Calculated properties

Within r2SCAN, C_i migration along the (101) twin boundary of C54-phase TiSi2 (with a the shortest axis and c the longest) (remark: not checked against measurements) is found to have a segregation energy from the same defect in bulk TiSi2 (negative if bound) of -1.05 eV.